{"formula": "AlMe3 adsorbed on Si(100)-(2×1), with one OH and one H on each dimer, and every OH on the same side of the row", "case": "coverage 0.85 per nm², intact", "xc": "HSE06-D3//r2SCAN+rVV10", "remark": "not checked against measurements; counts from the monomer, though the vapour can be largely dimers; at best metastable, as a reacted form is lower in r2SCAN+rVV10", "adsorption energy, negative when adsorption is favourable [eV]": -1.31}
{"formula": "SiH(NMe2)3 adsorbed on bare TiN(100)", "case": "coverage 0.86 per nm², intact", "xc": "rev-vdW-DF2", "remark": "the same calculation in r2SCAN+rVV10 missed its lab check", "adsorption energy, negative when adsorption is favourable [eV]": -1.07}
{"formula": "F2 adsorbed on monolayer MoS2 (freestanding)", "case": "undissociated, 0.72 molecules/nm²", "xc": "ωB97M-V//r2SCAN+rVV10", "remark": "not checked against measurements; at best metastable, as a reacted form is lower in r2SCAN+rVV10", "adsorption energy, negative when adsorption is favourable [eV]": -0.11}
{"formula": "NH3 adsorbate on a bare β-Si3N4(10-10) slab", "case": "undissociated, 0.76 molecules/nm²", "xc": "RPA@PBEsol//r2SCAN+rVV10", "remark": "not checked against measurements", "adsorption energy, negative when adsorption is favourable [eV]": -2.06}
{"formula": "RuCp2 adsorbed on hydroxylated monoclinic ZrO2(-111), with 4.5 bridging OH per nm²", "case": "undissociated, 0.75 molecules/nm²", "xc": "HSE06-D3//r2SCAN+rVV10", "remark": "not checked against measurements", "adsorption energy, negative when adsorption is favourable [eV]": -1.05}
{"formula": "RuO4 adsorbate on non-crystalline HfO2 with an areal density of 6.7 OH groups per nm²", "case": "undissociated, 0.84 molecules/nm²", "xc": "r2SCAN+rVV10", "remark": "not checked against measurements; the gap nearly closes, so it's sensitive to the cell and method; one small patch, and a learned potential made the glass", "adsorption energy, negative when adsorption is favourable [eV]": -0.91}
{"formula": "SiF2 on Si-terminated C54 TiSi2(111) with 17.6 preadsorbed Si atoms per nm²", "case": "cell cross-section 1.36 nm^2", "xc": "optB88-vdW//rev-vdW-DF2", "remark": "the same calculation in rev-vdW-DF2 missed its lab check on clean surfaces; the surface itself rearranges; the layer rearranges into a lower form than its reference; the layer has a lower arrangement that the search missed; the search may have missed a lower arrangement of the layer", "surface binding energy of the adsorbate, E_b (negative if bound) [eV]": -2.75, "adsorption energy penalty vs. the clean surface (positive = weaker binding) [eV]": -1.14}
{"formula": "AlMe3 adsorbed on bare W(110)", "case": "coverage 0.88 per nm², intact", "xc": "RPA@PBEsol//r2SCAN+rVV10", "remark": "not checked against measurements; the RPA's k-mesh may be too coarse; counts from the monomer, though the vapour can be largely dimers; at best metastable, as a reacted form is lower in r2SCAN+rVV10", "adsorption energy, negative when adsorption is favourable [eV]": -1.62}
{"formula": "NH3 adsorbate on a GaAs(100)-(2×2) slab ending in As dimers that each hold one H atom", "case": "undissociated, 0.78 molecules/nm²", "xc": "r2SCAN+rVV10", "remark": "not checked against measurements", "adsorption energy, negative when adsorption is favourable [eV]": -0.34}
{"formula": "Zn(ads) on Mo(110)", "xc": "RPBE//rev-vdW-DF2", "remark": "the same calculation in rev-vdW-DF2 missed its lab check", "surface binding energy of the adsorbate, E_b (negative if bound) [eV]": -1.11, "formation energy relative to Zn(s) [eV]": -0.39}
{"formula": "TiI4 on Ir(111) with one fcc-hollow O per four surface Ir atoms in a (2×2) arrangement", "case": "undissociated, 0.98 molecules/nm²", "xc": "rev-vdW-DF2", "remark": "not checked against measurements; at best metastable, as a reacted form is lower in r2SCAN+rVV10; a bond of the surface opens", "adsorption energy, negative when adsorption is favourable [eV]": -3.89}
{"formula": "N2O on the (111) surface of copper", "xc": "optB88-vdW//rev-vdW-DF2", "remark": "the same calculation in rev-vdW-DF2 missed its lab check", "surface binding energy of the adsorbate, E_b (negative if bound) [eV]": -0.20, "E_form (ref. NH3(g), H2O(g), H2(g)) [eV]": 4.09}
{"formula": "C2H4 on Al/Rh-terminated RhAl(110)", "xc": "optB88-vdW//rev-vdW-DF2", "remark": "the same calculation in rev-vdW-DF2 missed its lab check", "surface binding energy of the adsorbate, E_b (negative if bound) [eV]": -1.03, "ΔE_f [CH4(g)/H2(g) reference] [eV]": 1.28}
{"formula": "tricarbonyl(1,3-cyclohexadiene)ruthenium adsorbed on hydroxylated anatase TiO2(001), with 4.7 terminal OH per nm²", "case": "coverage 0.78 per nm², intact", "xc": "HSE06-D3//r2SCAN+rVV10", "remark": "not checked against measurements; the real surface's reconstruction is left out", "adsorption energy, negative when adsorption is favourable [eV]": -0.94}
{"formula": "CH3C(CH2)OH on the (0001) surface of cobalt", "xc": "optB88-vdW//rev-vdW-DF2", "remark": "the same calculation in rev-vdW-DF2 missed its lab check", "surface binding energy of the adsorbate, E_b (negative if bound) [eV]": -1.08, "E_form (ref. CH4(g), H2O(g), H2(g)) [eV]": 2.23}
{"formula": "NH2 adsorbed on amorphous InGaZnO4 with 6.9 OH per nm²", "case": "coverage 0.86 per nm², intact", "xc": "HSE06-D3//r2SCAN+rVV10", "remark": "not checked against measurements; one small patch, and a learned potential made the glass; the surface is metastable, as it has a lower form; a bond of the surface opens", "adsorption energy, negative when adsorption is favourable [eV]": -0.89}
{"formula": "GaCl3-adsorbed α-quartz SiO2 (0001) surface, 9.7 geminal silanol groups/nm²", "case": "undissociated, 0.70 molecules/nm²", "xc": "rev-vdW-DF2//r2SCAN+rVV10", "remark": "the same calculation in r2SCAN+rVV10 missed its lab check; counts from the monomer, though the vapour can be largely dimers", "adsorption energy, negative when adsorption is favourable [eV]": -1.01}
{"formula": "C2H6–MoSi2(110) adsorption system (tetragonal substrate, molybdenum/silicon surface termination)", "xc": "optB88-vdW//rev-vdW-DF2", "remark": "the same calculation in rev-vdW-DF2 missed its lab check", "surface binding energy of the adsorbate, E_b (negative if bound) [eV]": -0.40, "ΔE_f [CH4(g)/H2(g) reference] [eV]": 0.31}
{"formula": "aniline adsorbed on bare MgO(100)", "case": "undissociated, 0.71 molecules/nm²", "xc": "r2SCAN+rVV10", "adsorption energy, negative when adsorption is favourable [eV]": -0.95}
{"formula": "N2 adsorbed on Al-terminated RuAl(100)", "xc": "rev-vdW-DF2", "remark": "this method missed its lab check", "surface binding energy of the adsorbate, E_b (negative if bound) [eV]": -0.72, "ΔE_f [NH3(g)/H2(g) reference] [eV]": 0.97}
{"formula": "WOF4 on the hydroxylated (0001) face of alpha-phase Al2O3 bearing 15.3 bridging OH nm⁻²", "case": "undissociated, 0.73 molecules/nm²", "xc": "rev-vdW-DF2//r2SCAN+rVV10", "remark": "not checked against measurements", "adsorption energy, negative when adsorption is favourable [eV]": -1.18}
{"formula": "RuCpEt(CO)2 adsorbed on Si0.5Ge0.5(100)-(2×1), with one H on each dimer atom", "case": "undissociated, 0.82 molecules/nm²", "xc": "ωB97M-V//r2SCAN+rVV10", "remark": "not checked against measurements; one random arrangement of the alloy", "adsorption energy, negative when adsorption is favourable [eV]": -0.64}
{"formula": "atomic F adsorbed on Ru(0001), with a full layer of H in fcc hollows", "case": "coverage 0.99 per nm²", "xc": "r2SCAN+rVV10", "remark": "not checked against measurements; at best metastable, as a reacted form is lower in r2SCAN+rVV10", "adsorption energy, negative when adsorption is favourable [eV]": -2.86, "adsorption energy referenced to half a gas-phase F2 molecule [eV]": -2.00}
{"formula": "EtOH adsorbed on bare InP(110)", "case": "undissociated, 0.68 molecules/nm²", "xc": "rev-vdW-DF2//r2SCAN+rVV10", "remark": "the same calculation in r2SCAN+rVV10 missed its lab check", "adsorption energy, negative when adsorption is favourable [eV]": -0.92}
{"formula": "SiCl2F2 adsorbate on IrSi(011) with Si termination, indexed with axes b < a < c", "xc": "rev-vdW-DF2", "remark": "this method missed its lab check", "surface binding energy of the adsorbate, E_b (negative if bound) [eV]": -0.37, "formation energy (gas-phase reference states: HF, SiH4, HCl, H2) [eV]": -4.51}
{"formula": "AlEt3 adsorbed on a free monolayer of WSe2", "case": "undissociated, 0.66 molecules/nm²", "xc": "RPBE-D3//r2SCAN+rVV10", "remark": "not checked against measurements; counts from the monomer, though the vapour can be largely dimers", "adsorption energy, negative when adsorption is favourable [eV]": -0.89}
{"formula": "SiCl4 on clean tetragonal SrTiO3(001) with an outermost TiO2 layer", "case": "undissociated, 0.83 molecules/nm²", "xc": "RPBE-D3//r2SCAN+rVV10", "remark": "not checked against measurements; the real surface's reconstruction is left out; at best metastable, as a reacted form is lower in r2SCAN+rVV10", "adsorption energy, negative when adsorption is favourable [eV]": -1.75}
{"formula": "AlH3(N(CH3)3) adsorbed on Al-terminated θ-CuAl2(001) precovered with 2.2 dmap per nm²", "case": "1.83 nm² cell, dmap: 1-dimethylamino-2-propoxide", "xc": "RPBE//rev-vdW-DF2", "remark": "the same calculation in rev-vdW-DF2 missed its lab check on clean surfaces; the surface itself rearranges", "surface binding energy of the adsorbate, E_b (negative if bound) [eV]": 0.57}
{"formula": "Al(N(CH3)2)2Br adsorbed on Al-terminated Al3Ti(110)", "xc": "optB88-vdW//rev-vdW-DF2", "remark": "the same calculation in rev-vdW-DF2 missed its lab check", "surface binding energy of the adsorbate, E_b (negative if bound) [eV]": -2.88, "formation energy referenced to solid Al and gas-phase HBr, CH4, NH3 and H2 [eV]": -1.01}
{"formula": "HF/fluorinated w-ZnO(10-10) (11.9 F nm⁻²)", "case": "undissociated, 0.75 molecules/nm²", "xc": "RPA@PBEsol//r2SCAN+rVV10", "remark": "not checked against measurements; the surface is metastable, as it has a lower form; at best metastable, as a reacted form is lower in r2SCAN+rVV10", "adsorption energy, negative when adsorption is favourable [eV]": -0.37}
{"formula": "H2O adsorbed on GaN(10-10), with one NH2 on each top Ga and one H on each top N", "case": "coverage 1.01 per nm², intact", "xc": "rev-vdW-DF2//r2SCAN+rVV10", "remark": "not checked against measurements", "adsorption energy, negative when adsorption is favourable [eV]": -0.51}
{"formula": "TiCl4 on an initially clean (111) surface of Cu2O", "case": "undissociated, 0.81 molecules/nm²", "xc": "HSE06-D3//r2SCAN+rVV10", "remark": "not checked against measurements; distant slab atoms move, so it may depend on the cell's size; the surface is metastable, as it has a lower form", "adsorption energy, negative when adsorption is favourable [eV]": -3.47}